Calculations on an iodine substitutional on tellurium (ITe) (site 1 of 2) in monoclinic Ca$_{5}$SrTe$_{6}$ in C2/m, monoclinic (1/18 substitution) with SevenNet-l3i5+D3(BJ) (machine-learned potential) yield a substitutional energy of -0.6 eV.
With DFT-PBEsol, we obtain for a barium substitutional on lanthanum (BaLa) in hexagonal AsLaPt in P$\bar{6}$m2, hexagonal (1/12 substitution) a substitutional energy of 1.1 eV.
Calculations on a cobalt substitutional on rhodium (CoRh) in hexagonal IrMg$_{4}$RhSn$_{2}$ in P$\bar{6}$m2, hexagonal (1/4 substitution) with DFT-HSE06 yield a D(E) averaged from about 0.4 eV below to about 0.4 eV above E$_{F}$ of 0.340 states/eV per atom.
Calculations on the neutral arsenic vacancy (VAs) (site 3 of 7) in monoclinic Al$_{4}$As$_{7}$Ga$_{4}$Sb in Cm, monoclinic (simulation box of 32 atoms) with DFT-HSE06 (remark: doubtful) yield a total spin magnetic moment of the cell of 0.500 Bohr magnetons and a largest local spin magnetic moment μ$_{spin}$ of 0.052 Bohr magnetons.
With r²SCAN+D4, we obtain for the rhombohedral AsGa$_{3}$InP$_{3}$ (11$\bar{2}$0) surface in R3m, rhombohedral (7.9-Å-thick slab) an electron affinity χ of 4.0 eV.
With DFT-HSE06, we obtain for the monoclinic BaMoO$_{4}$ (001) surface in P2$_{1}$/m, monoclinic (7.5-Å-thick slab) a calculated direct gap E$_{g}$,dir of 5.969 eV. Experimentally, bulk BaMoO4 (scheelite, I41/a) has an optical gap of 4.47 eV (powder, ball-milled 30 min at 850 rpm, crystallite size 27 nm, UV-Vis absorption).
With DFT-r2SCAN, we obtain for the (11-20) surface of RuTlF6 in R-3m (15.5 Å film) a magnetic moment per atom of 0.4 Bohr magnetons per atom.
Calculations on a neutral titanium-on-bismuth antisite (TiBi) in hexagonal BiSe$_{2}$Ti in P$\bar{6}$m2, hexagonal (simulation box of 36 atoms) with DFT-PBEsol yield a D(E) averaged from about 0.4 eV below to about 0.4 eV above E$_{F}$ of 0.617 states/eV per atom, a degree of spin polarisation around E$_{F}$ of 9.93 % and a largest local spin magnetic moment μ$_{spin}$ of 0.840 Bohr magnetons.
With r²SCAN+rVV10, we obtain for a neutral Re vacancy in Sr2CoReO6 in P21/c (40-atom cell) (remark: not the ground state) a total spin magnetic moment of the cell of 14.99 Bohr magnetons and a largest local spin magnetic moment μ$_{spin}$ of 2.857 Bohr magnetons.
Calculations on the neutral niobium vacancy (VNb) (site 2 of 4) in tetragonal MoNb$_{7}$ in P4/mmm, tetragonal (simulation box of 32 atoms) with HISS yield a D(E) averaged from about 0.4 eV below to about 0.4 eV above E$_{F}$ of 1.008 states/eV per atom.
Calculations on a two-dimensional crystal of monoclinic Hf$_{2}$S$_{7}$SeZr$_{2}$ in Cm, monoclinic (2-layer-thick film) with DFT (LDA) yield a calculated direct gap E$_{g}$,dir of 0.753 eV.
With DFT-PBEsol, we obtain for monoclinic Nb$_{3}$Ti$_{7}$ in C2/m, monoclinic a compression modulus of 129 GPa. In experiments on Ti0.7Nb0.3 (alloy, β (bcc), Im-3m), the bulk modulus is 118.7 GPa (single crystal, from single-crystal elastic constants).
With rMS-RPBEl, we obtain for a lead substitutional on silver (PbAg) in rhombohedral Ag$_{2}$Al$_{7}$La$_{3}$ in R$\bar{3}$m, rhombohedral (1/8 substitution) (remark: doubtful: it includes the strain energy of another functional's geometry) a substitutional energy of 1.2 eV.
With r²SCAN+rVV10, we obtain for the tetragonal Cu$_{4}$Ni$_{4}$Rh (110) surface in I4/mmm, tetragonal (10.7-Å-thick slab) a surface energy of 2.3 J m⁻².
With optB88-vdW, we obtain for tetragonal Au$_{4}$PtY$_{5}$ in P4/mmm, tetragonal a D(E) averaged from about 0.2 eV below to about 0.2 eV above E$_{F}$ of 0.627 states/eV per atom.
With DFT-PBEsol, we obtain for a fluorine substitutional on boron (FB) in monoclinic BW in C2/c, monoclinic (1/14 substitution) a substitutional energy of 1.9 eV.
With DFT-PBEsol, we obtain for the orthorhombic NZnZr$_{2}$ (100) surface in Cmcm, orthorhombic (8.1-Å-thick slab) a D(E) averaged from about 0.2 eV below to about 0.2 eV above E$_{F}$ of 0.643 states/eV per atom.
Calculations on the monoclinic GaLa$_{2}$Ni$_{2}$ (100) surface in C2/c, monoclinic (13.6-Å-thick slab) with DFT-HSE06 (remark: doubtful: it includes the strain energy of another functional's geometry) yield a surface energy of 0.8 J m⁻².
Calculations on tetragonal Ca$_{2}$CoIn$_{8}$ in P4/mmm, tetragonal with BEEF-vdW yield a D(E) averaged from about 0.4 eV below to about 0.4 eV above E$_{F}$ of 0.484 states/eV per atom.
Calculations on a sheet of WMoS4 in Pc (1 layer) with DFT (LDA) yield a conduction-band effective mass of 0.39 m_0.
With HISS, we obtain for the neutral hafnium vacancy (VHf) (site 1 of 2) in a sheet of Hf$_{3}$PtS$_{8}$ (simulation box of 36 atoms) an electron affinity χ of 4.6 eV.
With HLE17, we obtain for a (001) surface slab of DyGeTi (thickness ≈ 8 Å, Sc substituted for the outermost Dy) (remark: doubtful) an electron work function of 3.3 eV.
Calculations on the (010) surface of Sr2CeO4 in Pbam (15.4 Å film) with DFT-HSE06 yield a surface energy of 0.9 J m⁻².
With r²SCAN+SOC, we obtain for a neutral C-on-Ge antisite (site 3 of 3) in Si7C2Ge5 in C2 (56-atom cell, from the pure elements) (remark: doubtful: it includes the strain energy of another functional's geometry) a formation energy E$_{f}$ of 1.6 eV.